Computed values

| Compound | Symmetry | Case | Method | Substitutional energy [eV] |
|---|---|---|---|---|
| D019 GaTi3 | - | aluminum substitutional on gallium, 1 in 6 | r²SCAN+rVV10 | 0.25 |
| AlGa2Sb3 | I-4m2, No. 119 | silicon substitutional on gallium, under -1% of biaxial strain in the (001) plane, 1 in 10 | SevenNet-0 (machine-learned potential) | 0.76 |